compound & space group & case & method & remark & smallest-magnitude principal value of the ³³S hyperfine tensor [MHz] & ³³S principal hyperfine coupling constant of intermediate magnitude [MHz] & sulfur-33 hyperfine interaction principal value of greatest magnitude [MHz] \\
\hline
monoclinic HfO2 & P2_1/c & Sn replacing Hf neighboring S replacing O (Sn_Hf–S_O), charge -1, spin 1/2, on the O site with 3 Hf at a mean 2.08 Å, about C1 symmetry, nucleus: S with 1 Sn at 2.38 Å, 3 Hf at 2.39 to 3.06 Å and 1 O at 2.69 Å, part of the defect, 2.38 Å from the atom with the most spin & HSE & this charge is never the stable one; the isotropic part lacks core polarization & 28.7 & 29.0 & 74.7 \\